Calculated properties

| formula | system | theory | remark | d(O–Si) [Å] | surface–adsorbate O–Ga bond length [Å] |
|---|---|---|---|---|---|
| α-cristobalite SiO2(101) with 4.9 single silanols per nm² | surface O atom (bonded to Si, and to Ga of the adsorbate; 0.3 Å below the adsorbate-free surface's top heavy atom) beside the adsorbed product of the step O-GaMe2* + H2O → O-GaMe(OH)* + CH4 (earlier: GaMe3 binds at O-H and loses Me as CH4), coverage 0.61 per nm² | r2SCAN+rVV10 | the product may have lower forms | 1.59 | 1.81 |